First-principles data

A surface Mo atom (bonded to H and 10 Mo; level with the adsorbate-free surface's top heavy atom) beside reacted W(NtBu)2(NMe2)2 (split into C10H24N3W (on Mo) and C2H6N (on Mo)) on Mo(110) (clean surface) (coverage 0.65 per nm²) was studied in PBEsol ΔSCF on r2SCAN+rVV10 geometries (remark: its lab check passed, but had no case like this; other products may be lower), where its BE(Mo 3d5/2) relative to the Fermi edge with single-line experimental calibration equals 227.70 eV and its ΔBE(Mo 3d5/2) vs. the substrate peak equals -0.19 eV.